First-principles data

triclinic Sr2SbSnAs (space group No. 2), Ge_As, 1/6 substitution | MACE-MPA-0+D3(BJ) (machine-learned potential) | substitution energy: 1.5 eV
YNiSn (space group P31m), In substituting for Sn, 1 in 9 | OFR2 (remark: doubtful: it includes the strain energy of another functional's geometry) | substitution energy: 0.4 eV
4H-tin(IV) sulfide, Li_Sn, 1/8 substitution | r2SCAN+rVV10 | substitution energy: 2.8 eV
Ca3Ir2Si4 (space group C2/m), Sr substituting for Ca (8-fold site), 1 in 9 | r2SCAN+rVV10 | substitution energy: 0.0 eV
orthorhombic V4MoCr3 (space group No. 47), Co_Cr (14-fold site), 1/12 substitution | DFT-r2SCAN | substitution energy: -0.7 eV
cubic MgCu4Bi (space group No. 216), As_Bi, 1/4 substitution | DFT-HSE06 | substitution energy: 0.0 eV
hexagonal Nb4SnC2P (space group No. 187), Al_Sn, 1/4 substitution | MS1 (remark: doubtful: it includes the strain energy of another functional's geometry) | substitution energy: -0.2 eV
cubic Tl2Pt2O7 (space group No. 227), Ge_Tl, 1/8 substitution | DFT-PBEsol | substitution energy: -0.6 eV
Sr3Ag3Zn8 (space group C2/m), Ga substituting for Zn (5-fold site), 1 in 16 | DFT-HSE06 | substitution energy: -0.4 eV
rhombohedral Ni6Ga8Al (space group No. 148), Ge_Ga (6-fold site), 1/16 substitution | DFT-HSE06 | substitution energy: 0.4 eV
monoclinic Ge2SnF8 (space group No. 12), O_F (site 3 of 3), 1/24 substitution | SevenNet-0 (machine-learned potential) (remark: doubtful: it includes the strain energy of another functional's geometry) | substitution energy: 2.1 eV
MgZn2O3 (space group Amm2), Ga substituting for Zn (site 3 of 4), 1 in 8 | rVV10 | substitution energy: 0.2 eV
tetragonal Ti2Mo2Ru (space group No. 139), Sc_Ti, 1/10 substitution | DFT-PBEsol | substitution energy: 0.7 eV
BaInP (space group Pnma), Se substituting for P, 1 in 8 | PET-OMat-S (machine-learned potential) | substitution energy: -0.9 eV
tetragonal Pb3S2Se (space group No. 123), Sn_Pb (next to 5 S and 1 Se), 1/12 substitution | DFT (LDA) (remark: doubtful: it includes the strain energy of another functional's geometry) | substitution energy: 0.3 eV
C40 CrSi2 (space group P6222), Pd substituting for Si, 1 in 18 | MS-PBEl (remark: doubtful: it includes the strain energy of another functional's geometry) | substitution energy: 1.3 eV
cubic titanium(IV) sulfide, P_Ti, 1/16 substitution | r2SCAN+D3(BJ) | substitution energy: 4.4 eV
delafossite copper indium oxide (space group No. 166), Lu_In, 1/7 substitution | SCAN+rVV10 (remark: doubtful: it includes the strain energy of another functional's geometry) | substitution energy: -4.8 eV
triclinic ordered Zr0.6Ti0.4S2 (space group No. 2), N_S (site 3 of 5), 1/20 substitution | MS-B86bl (remark: doubtful: it includes the strain energy of another functional's geometry) | substitution energy: 1.7 eV
2H-barium nickel trioxide (space group No. 194), Ca_Ba, 1/6 substitution | r2SCAN+rVV10 (remark: doubtful: it includes the strain energy of another functional's geometry) | substitution energy: 0.9 eV
PbSi3 (space group P-4m2), Ga substituting for Pb, 1 in 8 | optB88-vdW | substitution energy: -0.8 eV
CuHf2Bi3 (space group P-4m2), Pd substituting for Cu, 1 in 4 | DFT-HSE06 (remark: doubtful: it includes the strain energy of another functional's geometry) | substitution energy: -1.0 eV
tetragonal Ge6Si3C (space group No. 119), B_C, 1/5 substitution | DFT-PBEsol | substitution energy: -1.5 eV
hexagonal RhAl3 (space group No. 194), Si_Al (3-fold site), 1/24 substitution | AM05 (remark: doubtful: it includes the strain energy of another functional's geometry) | substitution energy: 0.5 eV